amorphous In-Ga-Zn oxide (In:Ga:Zn = 2:1:2), O atom (bonded to 1 Ga and 3 Zn; 3.09 Å from the defect) at an O vacancy holding one H (charge -1; as H on metal; the missing O was bonded to 2 In and 2 Zn; nearest metals Zn at 2.0 Å, In at 2.1 Å, In at 2.3 Å, Zn at 2.4 Å and Ga at 2.7 Å) | HSE06 on r²SCAN geometries (remark: such values missed their lab check; a learned potential made the glass; it may ionize in a larger cell; metals trap two of the electrons, and in HSE06 such forms are almost never as stable as charge +1) | NQCC C_Q for ¹⁷O: -1.70 MHz
methylated amorphous SiO2 (a model of SiOCH), with 2.8 Si-CH3 and 1.4 OH per nm², inhibitor layer of CF3COOH (bound by CF3COOH + OH* → C2O2F3* + H2O), 1.45 nm² cell | ωB97M-V//r²SCAN+rVV10 (remark: r2SCAN+rVV10 missed its lab check on layers' densities and losses; another form might fill its gaps; one patch of a glass that a learned potential made; the slab may have a lower form; this layer may not form) | stepwise reaction energy per added molecule for a coverage increase from 0 to 0.7 molecules/nm²: -0.07 eV | stepwise reaction energy per added molecule for a coverage increase from 0.7 to 1.4 molecules/nm²: 0.81 eV
HF-modified wurtzite ZnO(10-10) (8.9 molecules/nm² adsorbed on the clean surface), removal of one surface atom as ZnF2(g), 1.34 nm² cell | RPBE//r²SCAN+rVV10 (remark: not checked against measurements; a rebuilt layer, which a real surface needn't reach; an upper bound) | ΔE_removal at the most favorable site found, with any ligands drawn from the surface: 1.69 eV
Au–Tl pair (neutral atoms, isolated), lowest electronic state found | scalar-relativistic r²SCAN | HOMO level at 1.6 Å separation: -4.06 eV | HOMO level at 1.8 Å separation: -4.64 eV | HOMO level at 2 Å separation: -5.01 eV | HOMO level at 2.2 Å separation: -5.23 eV | HOMO level at 2.4 Å separation: -5.31 eV
gaseous TiCl3(OSiH3), name: trichloro(siloxo)titanium | CCSD(T)//ωB97X-D3(BJ) (remark: not checked against measurements; the ion is at best metastable) | IP_ad: 10.91 eV
amorphous InGaZnO4 with 6.9 OH per nm², surface O atom (bonded to Ga and In, and to Ga of the adsorbate; 0.4 Å below the adsorbate-free surface's top heavy atom) beside the adsorbed product of the step O-GaEt2* + H2O → O-GaEt(OH)* + C2H6 (earlier: GaEt3 binds at O-H and loses Et as C2H6), coverage 0.86 per nm² | HSE06 ΔSCF on r²SCAN+rVV10 geometries (remark: its lab check passed, but had no case like this; one small patch, and a learned potential made the glass; the surface is metastable, as it has a lower form; the product may have lower forms) | O 1s binding energy (referenced to the vacuum level of the adsorbate-free surface, calibrated to one measured line): 534.99 eV | O 1s core-level shift with respect to the substrate line: 0.46 eV
surface reaction c-C6(ads) → chain-C6(ads) on Ru(0001), chain-C6: a chain of bare carbon atoms, ring-C6: a ring of bare carbon atoms | r²SCAN+rVV10//rev-vdW-DF2 (remark: the same calculation in rev-vdW-DF2 missed its lab check) | reaction barrier measured from the adsorbed reactant: 0.76 eV
MoF6 on beta-Si3N4 (0001) having 6.0 NH2/nm² plus 6.0 NH/nm², coverage 0.67 per nm², intact | HSE06-D3//r²SCAN+rVV10 (remark: not checked against measurements; the gap nearly closes, so it's sensitive to the cell and method; at best metastable, as a reacted form is lower in r2SCAN+rVV10) | adsorption energy (negative if bound): -1.04 eV
monoclinic HfO2 (space group P21/c), vacancy of O, on the O site with 4 Hf neighbours at a mean 2.20 Å, net spin 1 μB at charge +1 and 0 μB at charge 0, in a metastable form at charge +1 | HSE06 (remark: such energies were too low in their lab check) | vertical emission energy for recombination of a conduction band electron with the defect in charge state +1: 1.04 eV | vertical photoionization energy for electron emission from charge state 0: 3.05 eV
Cl on O's site in amorphous In-Ga-Zn oxide (In:Ga:Zn = 1:4:1), at an O site originally bonded to Ga at 1.88 Å, Ga at 1.89 Å, Ga at 2.00 Å, Fermi level at the conduction band minimum, against ½Cl2 and ½O2 | r²SCAN (remark: a learned potential made the glass; not checked against measurements; one site in one model; may include the glass's own relaxation; the ion has left its site, so it's more like an interstitial near a neutral vacancy; includes a lasting rearrangement of the glass) | formation energy at charge -1: 3.07 eV
bare p(2×2) buckled-dimer (100) surface of silicon modified by adding 8.5 chlorine atoms per square nanometer, recoil ejection of SiCl3 from the surface, kick along the outward normal to the group SiCl3 as a whole, which has 1 Si-Si bond to the surface and whose Si lies 1.35 Å below the highest atom, 1.18 nm² cell at 0 K, one trajectory after a recoil of 3.378 eV | r²SCAN molecular dynamics (remark: may be off, as the trajectory didn't conserve energy well) | backward pull on the SiCl3 unit 23.68 fs into the trajectory: 1.70 eV/Å | backward pull on the SiCl3 unit 51.5 fs into the trajectory: 1.90 eV/Å | backward pull on the SiCl3 unit 87.27 fs into the trajectory: 1.98 eV/Å | backward pull on the SiCl3 unit 158.82 fs into the trajectory: 0.73 eV/Å | backward pull on the SiCl3 unit 425.12 fs into the trajectory: -0.11 eV/Å
Si in place of Al at the RuAl(110) / TiN(111) (N-terminated) coincidence interface, one solute atom per 1.64 nm², matched at 13:21 surface cells, rotated by 11.3°, TiN strained by 1.7% and -1.2% | r²SCAN (remark: not checked against measurements; an idealized interface, with no sites tried inside the TiN) | ΔE_seg for the lowest-energy segregation site, bulk RuAl substitutional reference (negative = attractive): 0.02 eV
amorphous In-Ga-Zn-O (In:Ga:Zn = 3:1:2), O atom (bonded to 3 In and 1 Zn; 3.07 Å from the defect) at an O vacancy holding two H (charge +2; as one H on metal and a hydroxyl; the missing O was bonded to 2 In, 1 Ga and 1 Zn; nearest metals In at 2.0 Å, In at 2.2 Å, Ga at 2.2 Å, Zn at 2.9 Å and Ga at 3.4 Å) | r²SCAN (remark: not checked against measurements; a learned potential made the glass; without the cell's charged background, about 0.2 eV higher per unit of positive charge; with the core hole its sign may differ) | initial-state O 1s core-level shift (CLS) from the mean O binding energy in the defect-free film: 0.12 eV | O 1s binding energy shift without final-state effects, relative to the same atom in the absence of the defect: 0.24 eV
MoCl on β-Mo2N(001) with both Mo and N atoms in the terminating layer | r²SCAN+rVV10//rev-vdW-DF2 (remark: the same calculation in rev-vdW-DF2 missed its lab check) | formation energy with Mo(s), HCl(g) and H2(g) as reference states: -0.40 eV
the reaction N2H4* → 2 NH2* on Mo(110) precovered with 1.7 PhEt per nm², 1.75 nm² cell, PhEt: ethylbenzene | rev-vdW-DF2 (remark: this method missed its lab check on clean surfaces' barriers; the search may have missed a lower arrangement of the layer; the clean surface's cell may differ in width) | transition-state destabilization relative to the clean surface, both energies referenced to the gas (positive = less stable): 0.45 eV
a 4-atom Cu cluster on graphene, lowest heaped or upright form | r²SCAN+rVV10 | shortest Cu-Cu bond length in the cluster: 2.27 Å | shortest interatomic distance to C in the surface: 2.07 Å | cluster net charge from Bader analysis: 0.25 e | net spin magnetisation of the cluster by Hirshfeld partitioning: 0.0 μB | cluster/support interaction energy with the isolated cluster kept at its adsorbed geometry (positive for attraction): 1.40 eV
the reaction (EtCp)* → cyclo[C(CHCH3)CHCHCHCH]* + H* on Ni/Si-terminated NiSi(111) | r²SCAN+rVV10//rev-vdW-DF2 (remark: the same calculation in rev-vdW-DF2 missed its lab check; the barrier may be too low, as DFT didn't follow the whole path) | reaction barrier measured from the adsorbed reactant: 1.44 eV
Ti2SnC MAX phase (space group P63/mmc) | r²SCAN + Boltzmann transport (remark: this method missed its lab check) | phonon-limited electron mean free path at 295 K along the a axis, calculated as ρλ divided by the phonon-limited resistivity: 9.50 nm | λc at 295 K, electron mean free path from (ρλ)_c/ρph,c: 9.91 nm | current-weighted electron MFP along a at 295 K: 10.1 nm | current-weighted average electronic mean free path in the c direction at 295 K: 10.3 nm
O-site vacancy at the (010)-plane 180° domain wall in Pca2₁ orthorhombic ZrO2, with the tetragonal pattern kept and the polar layers in register, charge 0, defect at (0.25, 0.75, 0.25) of the non-polar parent's cell, 3-fold O site, one defect per 54 Å² of wall | r²SCAN+rVV10 (remark: not checked against measurements) | Eb to the domain wall (positive if attractive): 0.180 eV | magnitude of the energy change of the defect from one domain to the other: 0.000 eV
the reaction HI* → H* + I* on Al-terminated Al3Ti(110) | RPBE//rev-vdW-DF2 (remark: the saddle has no imaginary mode on a rigid slab) | reaction barrier measured from the adsorbed reactant: 0.03 eV | transition-state level on the energy profile, with the gas-phase reactant as zero: 0.05 eV
wurtzite AlN (space group P6_3mc), vacancy–vacancy defect pair (V_{Al}–V_{N}), charge +1, spin 1/2, about C1 symmetry, nucleus: Al with 4 N at 1.87 to 1.89 Å, 1.88 Å from the atom with the most spin | DD-PBE0 on HSE06 geometries (remark: the isotropic part lacks core polarization) | a_iso(²⁷Al): -25.4 MHz | b(²⁷Al) = (A∥ − A_iso)/2: 1.74 MHz
Si–O bond cleavage by aqueous HF2⁻ at SiF2-O in the SiF2O(SiH2O) ring (a cluster model of strained SiO2), 3 further explicit waters, etchant at 1 mol/L, an alternative to the lowest path found, associative path | DLPNO-CCSD(T)/CBS//B3LYP-D4 plus ωB97M-V/SMD solvation (remark: this method missed its lab check; rough, as a constrained structure stands in for a saddle) | Δ‡G at 25 °C (greatest increase from the reactants or any preceding local minimum): 34.5 kJ/mol
one adsorbed H atom on an Ir(111) substrate | RPBE (remark: the same calculation in r2SCAN+rVV10 missed its lab check on barriers) | minimum activation energy for surface diffusion by hopping: 0.162 eV
reaction of H2O2 with Si(OH)F2–OSiH3 (model compound for SiO2) in water that cleaves the Si–O linkage but not the reagent's O–O bond, 3 further explicit waters, etchant at 1 mol/L, associative path | ωB97M-V/SMD//B3LYP-D4 (remark: this method missed its lab check) | Gibbs free energy of the reactant complex relative to the separated reactants at 25 °C: 24.3 kJ/mol | G(TS1) − G(separated reactants) for Si–O bond formation with H transfer at 25 °C: 47.1 kJ/mol | ΔG of the first intermediate (adduct) vs. separated reactants at 25 °C: 42.0 kJ/mol | G(TS2) − G(separated reactants) for H transfer at 25 °C: 67.0 kJ/mol | second-intermediate free energy referenced to the free reactants (adduct, 25 °C): 66.3 kJ/mol | Gibbs energy ΔG of the Si–O bond-breaking transition state TS3 at 25 °C referenced to infinitely separated reactants: 67.1 kJ/mol